First-principles data

| crystal | symmetry | case | method | remark | computed energy gap [eV] |
|---|---|---|---|---|---|
| AgCu2Ga | P-6m2, hexagonal | constrained to the AgCu2Al lattice | LDA (VWN) | - | 0.00 |
| ordered ZnSe0.125Te0.875 | P3m1, trigonal | -3% biaxial strain parallel to (10-10), zero out-of-plane strain | GW (G0W0 from r²SCAN) | - | 1.86 |
| CoPSe | P213 | - | HSE06 hybrid DFT | - | 1.72 |
| Pb2GeSiO8 | C2/m | - | r²SCAN+rVV10 | - | 0.43 |
| Mn3FeAl6 | Amm2, orthorhombic | - | PBEsol+DMFT | - | 0.00 |
| Zr4Mo4Al3Ga | Amm2, orthorhombic | biaxial ε∥ = +2.4%, (001) plane | HSE06 hybrid DFT | - | 0.00 |
| CrAl3 | I4/mmm, tetragonal | - | HSE06 hybrid DFT | not the ground state | 0.00 |
| Ge6SSeTe4 | P3m1, trigonal | - | rSCAN | - | 0.47 |